Computed values

Formula; Symmetry; Case; Functional; Remark; Result
amorphous InGaZnO4 with 6.9 OH per nm²; -; reaction O-H* + WF6 → O-WF5* + HF (first ligand exchange), 1.16 nm² cell; RPBE//r²SCAN+rVV10; "not checked against measurements; one patch of a glass that a learned potential made"; energy of the separated products relative to the separated reactants, at the best site found 0.53 eV
F-doped amorphous In-Ga-O (one F_O, In:Ga = 1:1); -; O site, d(Ga–O) = 1.85, 1.88, 2.04 Å in the defect-free cell, E_F = E_CBM, chemical potentials from ½F₂ and ½O₂; r2SCAN; "a learned potential made the glass; not checked against measurements; one site in one model; in a larger cell the conduction band may take its electrons"; defect formation energy, q = -1 2.21 eV
zinc-blende SiGe; -; Taᵢ defect, ordered phase of the alloy, lowest-energy point on the hopping path; r2SCAN; not checked against measurements; "relaxation volume for q = +1, E_F at the VBM 11.9 Å^3; V_rel (q = +1, E_F = CBM) 9.1 Å^3"
NH₃* on Ru(101̄5); -; 1.35 nm² surface supercell; optB88-vdW//rev-vdW-DF2; -; "coverage-averaged adsorption energy at 0.7/nm², per adsorbate, negative when stable -1.33 eV; coverage-averaged adsorption energy at 3.0/nm², per adsorbate, negative when stable -1.14 eV; coverage-averaged adsorption energy at 4.4/nm², per adsorbate, negative when stable -1.02 eV; coverage-averaged adsorption energy at 5.9/nm², per adsorbate, negative when stable -0.93 eV"
amorphous Si2N2O with 1.7 NH2, 3.4 OH and 3.4 NH per nm²; -; reaction N-H* + GeH4 → N-GeH3* + H2, 1.18 nm² cell; rev-vdW-DF2//r²SCAN+rVV10; "r2SCAN+rVV10 missed its lab check on barriers; its edge-sharing tetrahedra may be unusually reactive; one patch of a glass that a learned potential made; the slab has a lower form"; "E_a from the adsorbed state 1.73 eV; transition-state energy relative to the separated reactants 1.49 eV"
GaN(0001), with three Cl for every four top Ga atoms; -; "band of the Ga-Cl stretch of Cl bonded to Ga (mixed with the motion of the slab's own bonds; 3 modes per cell), 1.0 nm² cell"; r²SCAN+rVV10; "the slab has an unscreened polarization field; less sure, as it couples to atoms that were held"; "minimum harmonic wavenumber among the band's modes 390 cm-1; harmonic vibrational frequency of the band's highest mode 412 cm-1; ν̃_harm (E ⊥ surface) 412 cm-1; harmonic wavenumber for an electric field parallel to the surface 390 cm-1"
one Ti atom on free-standing monolayer 1H-WS2 with one S vacancy in the upper face; -; -; r²SCAN+rVV10; this method missed its lab check; "binding energy at the most stable site, relative to the free atom (positive = bound) 4.84 eV; transition-state energy for penetration relative to the free atom 0.11 eV; adsorption energy at the most stable site relative to bulk Ti, negative if more stable than the bulk 0.04 eV; energy change on moving one Ti atom from the bulk to the transition state for crossing the sheet 4.98 eV; relative energy of the deepest site (zero: adatom on pristine sheet) -2.96 eV; E_TS for penetration vs. adatom on the pristine sheet 1.98 eV"
polar orthorhombic Hf₀.₅Zr₀.₅O₂ (space group 29) with a cation-site Ge fraction of 18.8%; -; zero stress, single Hf₁₃Zr₁₃Ge₆O₆₄ SQS, single domain, axis 1 ∥ long axis, axis 3 ∥ P (fluorite reference); LDA; not checked against measurements; "C44 70 GPa; C55 39 GPa; C66 90 GPa"
aqueous cleavage of the Si-O bond of Si(CH2Cl)(OH)2-OSiH3 (a cluster model of a low-k film or a silane's monolayer) by H3PO4; -; 3 extra explicit H2O, [etchant] = 1 M, associative pathway; LC-ωPBE-D3(BJ)/SMD//B3LYP-D4; this method missed its lab check; "Gibbs energy of activation at 25 °C taken as the largest increase from the reactants or any preceding minimum 76.4 kJ mol⁻¹; log10 of the per-bond transition state theory rate in s⁻¹ at 25 °C in 1 M etchant -0.6"
amorphous HfO₂ with 6.7 OH per 100 Å² of surface; -; reaction O-H* + APTES → O-Si(OEt)2(C3H8N)* + EtOH (APTES = (3-aminopropyl)triethoxysilane), 1.19 nm² surface unit cell; optB88-vdW//r²SCAN+rVV10; "not checked against measurements; one patch of a glass that a learned potential made"; "energy change of reaction from isolated reactants to adsorbed products -2.33 eV; E(separated products) − E(separated reactants) -1.59 eV; energy cost of desorbing the volatile by-product 0.73 eV"
wurtzite AlN with Sc on 29.2% of the cation sites; -; stress-free, one quasi-random Al34Sc14N48 cell; r2SCAN; the same calculation in r2SCAN+rVV10 missed its lab check; electromechanical coupling coefficient k_t² 16.2 %
vacant O site in amorphous In–Ga–Zn oxide (In:Ga:Zn = 1:3:2); -; N = 168 atoms, sample 5; r2SCAN; "a learned potential made the glass; not checked against measurements"; "arithmetic mean of the locally relaxed energies at all O sites, relative to the lowest-energy form found, at charge +2 1.76 eV; σ(E) across all O sites, charge state +2, local relaxation only 0.82 eV"
gas-phase reaction ZrCl2(OiPr)2 → ZrCl(OiPr)2 + Cl; -; -; r²SCAN-D4//PBE0-D3(BJ); not checked against measurements; bond strength as the dissociation enthalpy at T = 298 K 498.2 kJ mol⁻¹
amorphous In₂O₃ with an amorphous HfO₂ overlayer; -; "Hf atom (bonded to 5 O at 1.97 to 2.46 Å and 1 N at 2.05 Å; bonded to the added N; 0.9 Å into the amorphous HfO2 from the interface) at an O vacancy with added NH (charge +4; 1.3 Å into the amorphous In2O3 from the interface) in a stack"; HSE06 ΔSCF; "atoms' shifts narrowly missed their lab check; one small model of the interface; includes a wider rearrangement of the stack; atoms move off their sites; the passivant doesn't stay bonded at the defect; the frozen core made Hf's shifts 21% too large in test molecules"; Hf 4f BE shift (reference: mean peak position inside the amorphous HfO₂, defect absent) 0.39 eV
w-AlN; -; Cᵢ defect, q = +2, w/o free-carrier scattering, directional avg.; HSE06 (partly with r²SCAN force constants) + T-matrix and Boltzmann transport; "the same calculation in r2SCAN missed its lab check on dopants that give free carriers; the defect's scattering is probably a little low; from a small supercell, whose images affect the defect strongly; rough, as a distortion around the defect is nearly unstable"; "defect density threshold for 10% suppression of κ_ph at room temperature 2.1e+18 per cm³; defect density threshold for 50% suppression of κ_ph at room temperature 3.1e+19 per cm³"
aqueous Ga-N scission with HF₂⁻ as the etching species (Ga(OH)₂(H₂O)-NHGa(OH)₂(H₂O) cluster for GaN); -; 3 extra explicit H2O, [etchant] = 1 M, incoming ligand coordinates to the metal first; ωB97M-V/SMD//B3LYP-D4; "this method missed its lab check; the metal has fewer neighbors than in many solids, so may react far more easily than its film; the metal may hold too few waters; ωB97M-V's barriers on metals are below measured ones; forms with a further bridge, which can be much lower, were left out"; "Gibbs energy of activation at 25 °C taken as the largest increase from the reactants or any preceding minimum 62.8 kJ mol⁻¹; log10 of the per-bond transition state theory rate in s⁻¹ at 25 °C in 1 M etchant 1.8"
the gas-phase reaction Sc(nPr)3 → Sc(nPr)2 + nPr; -; -; a collision-limit estimate on CCSD(T)//PBE0-D3(BJ); not checked against measurements; "maximum possible log10 k∞ at 200 °C, k∞ in s⁻¹ -13.3; maximum possible log10 k∞ at 300 °C, k∞ in s⁻¹ -7.4; maximum possible log10 k∞ at 400 °C, k∞ in s⁻¹ -3.3"
[CH₃CH₂OH···SiH(NH₂)₃]‡ transition state on the gas-phase pathway to H₂ + Si(NH₂)₃(OCH₂CH₃); -; "singlet path; second reactant: a molecular model of a hydride on nitride; surface modeled: silicon nitride"; ωB97X-D3(BJ); -; "length of the forming Si–O bond 1.87 Å; MBO of the forming Si–O bond 0.61"
gaseous WOF2⁺; -; doublet, cation of: difluorooxotungsten; ωB97X-D3(BJ); -; ZPVE 0.208 eV
a-InGaZnO (In:Ga:Zn = 3:1:2); -; "O atom (bonded to 1 In, 1 Ga and 1 Zn; 3.69 Å from the defect) at an O vacancy (charge +2; the missing O was bonded to 1 In, 2 Ga and 1 Zn; nearest metals Zn at 2.0 Å, In at 2.1 Å, Ga at 2.2 Å, Ga at 2.3 Å and In at 3.7 Å)"; r2SCAN; "such values missed their lab check; a learned potential made the glass; includes a lasting rearrangement of the glass"; "¹⁷O quadrupole coupling C_Q (eQV_zz/h) 4.25 MHz; EFG asymmetry parameter η 0.72"
gaseous Ru(PMe3); -; name: (trimethylphosphine)ruthenium; ωB97M-V//ωB97X-D3(BJ); spin-contaminated; "weight of Ru-centered 5s orbitals in the relaxed anion's excess-electron orbital 78 %; weight of Ru-centered 4d orbitals in the relaxed anion's excess-electron orbital 9 %; contribution from outside the free atoms' occupied shells to the extra electron's orbital in the optimised anion 11 %; rms radius of the anion orbital holding the extra electron after geometry relaxation 2.8 Å"
bare TiN(100); -; "reaction Mo(NtBu)2(NMe2)2 → Mo(NtBu)2(NMe2)* + NMe2* (Mo(NtBu)2(NMe2)2 = bis(tert-butylimido)bis(dimethylamido)molybdenum) at a full inhibitor layer of bis(dimethylamino)dimethylsilane (bound by SiMe2(NMe2)2 → SiC4H12N* + C2H6N*; 1.1 per nm²), 1.78 nm² cell, gas at 10 Pa"; transition-state theory on rev-vdW-DF2//r²SCAN+rVV10; "not checked against measurements; with estimated vibrations"; "Arrhenius activation energy of the surface reaction starting from the adsorbed state at 250 °C 1.51 eV; log10 of the forward rate constant from the adsorbed state (s⁻¹) at 250 °C -5.9; log10 of the one-way (forward) rate per site in s⁻¹ at 250 °C, with no reverse reaction -15.8"
gas-phase reaction Al(N(CH3)2)2(MeCp) → AlH(N(CH3)2)2 + cyclo[C(CH2)CHCHCHCH]; -; -; PBE0-D3(BJ); a bond opens before this saddle, over an unknown barrier; "absolute value of the TS imaginary frequency 591 cm-1; d(C–H) at the transition state for the bond being cleaved 1.759 Å; d(Al–C) at the transition state for the bond being cleaved 3.683 Å; aluminum-hydrogen distance in the activated complex (bond being formed) 1.668 Å"
clean Ge0.875Sn0.125(001)-2×1, strained to the lattice of Ge (−1.9%); -; reaction SiH4(g) → SiH3* + H* (dissociative adsorption) at the two atoms of one dimer (bare Ge and bare Ge), 2.56 nm² cell; r²SCAN+rVV10; one random arrangement of the alloy; "d(Si–Ge) at the TS (bond formed) 2.73 Å; d(H–Ge) at the TS (bond formed) 1.65 Å; d(Si–H) at the TS (bond cleaved) 1.80 Å; lower bound on ν_imag at the transition state 320 cm-1"
elementary step *Al(acac)I → *Al(acac) + *I on the Al/Ir termination of IrAl(110); -; acac: acetylacetonate; rev-vdW-DF2; DFT didn't follow the whole path; "d(Al–I) at the transition state for the bond being cleaved 2.92 Å; magnitude of the imaginary frequency at the transition state in the rigid-slab approximation 23 cm-1; net Bader charge of the adsorbate at the transition state 0.88 e; zero-point energy contribution to the forward activation barrier 0.01 eV"
gaseous InCl2Br; -; name: bromodichloroindium; ωB97M-V//ωB97X-D3(BJ); -; "Br 4p character of the vertically ionized orbital 92 %; Cl 3p character of the vertically ionized orbital 6 %; root-mean-square orbital radius r_rms of the electron removed by vertical ionization 1.6 Å"
gas-phase dissociative ionization e⁻ + BCl2(Me-amd) → BCl2⁺ + Me-amd + 2 e⁻; -; Me-amd: N,N'-dimethylacetamidinato; PBE0-D3(BJ)//ωB97X-D3(BJ); not checked against measurements; 0 K thermochemical threshold energy 12.69 eV
isolated neutral C–I atom pair; -; lowest-energy state found, zero impact parameter, as a function of c.m. collision energy; scalar-relativistic PBE0; not checked against measurements; "distance of closest approach at 1 eV 1.556 Å; distance of closest approach at 3 eV 1.491 Å; distance of closest approach at 10 eV 1.353 Å; distance of closest approach at 30 eV 1.164 Å; distance of closest approach at 100 eV 0.899 Å; distance of closest approach at 300 eV 0.655 Å"
the aqueous half-reaction [SnF4(OH)2]²⁻ + 2 H⁺ + 2 e⁻ ⇌ [SnF4]²⁻ + 2 H2O; -; -; ωB97M-V/SMD//B3LYP-D4 with 12 explicit outer waters; the method's mean absolute error on like measurements is 0.19 V; E° vs SHE 0.06 V
C15 YIr₂; -; DFT-r2SCAN optimised crystal structure; PBEsol; -; v_F (Fermi-surface average) 3.15 ×10⁵ m/s
α-Al2O3; R-3c; Se on O's site, net spin 0 μB at charge +4 and 1 μB at charge +3; HISS; "it has rearranged away from the named sites; one charge is never the lowest (negative U); an unsure charge correction; from an extrapolated curve; such barriers missed their lab check, and real ones can be far lower"; electron capture barrier E_b (classical, CCD, initial charge state q = +4) 2.19 eV
Ti₅Si₃; P6₃/mcm, hexagonal; Ni_Si defect, chemical potentials bounded by the elemental phases or spontaneous vacancy formation, competing compounds not considered; r2SCAN; "not checked against measurements; a lower electronic state may exist"; "Ni impurity formation energy in the Ti-rich limit, referenced to bulk Ni -0.39 eV; Ni impurity formation energy in the Si-rich limit, referenced to bulk Ni 1.79 eV"